First-principles data

HSE06 with spin–orbit coupling run on TlGaSe2 [I4/mcm], electrons finished: thermopower at 900 K for a doping level of 1e+18 cm⁻³ = -358 uV/K, thermopower at 900 K for a doping level of 1e+19 cm⁻³ = -328 uV/K, thermopower at 900 K for a doping level of 1e+20 cm⁻³ = -158 uV/K
r2SCAN with spin–orbit coupling run on CuPt-ordered In2AsP, conduction electrons (remark: The undoped crystal's own electrons and holes change the coefficient by 10 μV/K or more up to 10¹⁸ per cm³ at 900 K, and the second set's often at heavier doping and lower temperature too. Those values hang on the gap, and on giving electrons and holes the same relaxation time. r2SCAN usually makes a gap too narrow. HSE06 gives these bands a gap of 0.74 eV) finished: thermopower at 900 K for a doping level of 1e+18 cm⁻³ = -226 uV/K, thermopower at 900 K for a doping level of 1e+19 cm⁻³ = -120 uV/K
r2SCAN with spin–orbit coupling run on AgCu2AsS4 [I-42m], holes (remark: The undoped crystal's own electrons and holes change the coefficient by 10 μV/K or more up to 10¹⁹ per cm³ at 600 K and up to 10²⁰ at 900 K, and the second set's often at heavier doping and lower temperature too. Those values hang on the gap, and on giving electrons and holes the same relaxation time. r2SCAN usually makes a gap too narrow. HSE06 gives these bands a gap of 1.21 eV) finished: thermopower at 900 K for a doping level of 1e+18 cm⁻³ = 3 uV/K, thermopower at 900 K for a doping level of 1e+19 cm⁻³ = 169 uV/K, thermopower at 900 K for a doping level of 1e+20 cm⁻³ = 338 uV/K, thermopower at 900 K for a doping level of 1e+21 cm⁻³ = 176 uV/K
r2SCAN with spin–orbit coupling run on KNaMg2Si4O10F2 [No. 12], conduction electrons finished: thermopower at 900 K for a doping level of 1e+18 cm⁻³ = -547 uV/K, thermopower at 900 K for a doping level of 1e+19 cm⁻³ = -350 uV/K, thermopower at 900 K for a doping level of 1e+20 cm⁻³ = -165 uV/K
r2SCAN with spin–orbit coupling run on Li4SrP2 [No. 166], positive charge carriers (holes) finished: thermopower at 900 K for a doping level of 1e+18 cm⁻³ = 667 uV/K, thermopower at 900 K for a doping level of 1e+19 cm⁻³ = 471 uV/K, thermopower at 900 K for a doping level of 1e+20 cm⁻³ = 277 uV/K, thermopower at 900 K for a doping level of 1e+21 cm⁻³ = 111 uV/K
r2SCAN with spin–orbit coupling run on Ag3SiP7 [No. 11], positive charge carriers (holes) (remark: The undoped crystal's own electrons and holes change the coefficient by 10 μV/K or more up to 10¹⁸ per cm³ at 600 K and up to 10¹⁹ at 900 K, and the second set's often at heavier doping and lower temperature too. Those values hang on the gap, and on giving electrons and holes the same relaxation time. r2SCAN usually makes a gap too narrow. HSE06 gives these bands a gap of 0.96 eV) finished: thermopower at 900 K for a doping level of 1e+18 cm⁻³ = 0 uV/K, thermopower at 900 K for a doping level of 1e+19 cm⁻³ = 327 uV/K, thermopower at 900 K for a doping level of 1e+20 cm⁻³ = 262 uV/K, thermopower at 900 K for a doping level of 1e+21 cm⁻³ = 104 uV/K
r2SCAN with spin–orbit coupling run on LaTaO4 (lanthanum orthotantalate) [No. 61], conduction electrons finished: thermopower at 900 K for a doping level of 1e+18 cm⁻³ = -643 uV/K, thermopower at 900 K for a doping level of 1e+19 cm⁻³ = -444 uV/K, thermopower at 900 K for a doping level of 1e+20 cm⁻³ = -246 uV/K, thermopower at 900 K for a doping level of 1e+21 cm⁻³ = -65 uV/K
r2SCAN with spin–orbit coupling run on Ba3Ga2Sb4 [C2/m], electrons (remark: The undoped crystal's own electrons and holes change the coefficient by 10 μV/K or more up to 10²⁰ per cm³ at 300 K, up to 10²⁰ at 600 K and up to 10²¹ at 900 K, and the second set's often at heavier doping and lower temperature too. Those values, of which some even have their sign reversed, hang on the overlap, and on giving electrons and holes the same relaxation time. r2SCAN can close a real gap. HSE06 gives these bands no gap) finished: thermopower at 900 K for a doping level of 1e+18 cm⁻³ = 2 uV/K, thermopower at 900 K for a doping level of 1e+19 cm⁻³ = 1 uV/K, thermopower at 900 K for a doping level of 1e+20 cm⁻³ = -4 uV/K, thermopower at 900 K for a doping level of 1e+21 cm⁻³ = -25 uV/K
r2SCAN with spin–orbit coupling run on InAlAs2 [No. 160], conduction electrons finished: thermopower at 900 K for a doping level of 1e+18 cm⁻³ = -394 uV/K, thermopower at 900 K for a doping level of 1e+19 cm⁻³ = -234 uV/K, thermopower at 900 K for a doping level of 1e+20 cm⁻³ = -162 uV/K
HSE06 with spin–orbit coupling run on Sr4Hf3ZrO12 [No. 2], positive charge carriers (holes) finished: thermopower at 900 K for a doping level of 1e+18 cm⁻³ = 899 uV/K, thermopower at 900 K for a doping level of 1e+19 cm⁻³ = 700 uV/K, thermopower at 900 K for a doping level of 1e+20 cm⁻³ = 502 uV/K, thermopower at 900 K for a doping level of 1e+21 cm⁻³ = 304 uV/K
HSE06 with spin–orbit coupling run on LaOSe [No. 64], conduction electrons finished: thermopower at 900 K for a doping level of 1e+18 cm⁻³ = -773 uV/K, thermopower at 900 K for a doping level of 1e+19 cm⁻³ = -580 uV/K, thermopower at 900 K for a doping level of 1e+20 cm⁻³ = -381 uV/K, thermopower at 900 K for a doping level of 1e+21 cm⁻³ = -178 uV/K
r2SCAN with spin–orbit coupling run on MgCd2ZnSe4 [I-4], electrons finished: thermopower at 900 K for a doping level of 1e+18 cm⁻³ = -395 uV/K, thermopower at 900 K for a doping level of 1e+19 cm⁻³ = -207 uV/K, thermopower at 900 K for a doping level of 1e+20 cm⁻³ = -73 uV/K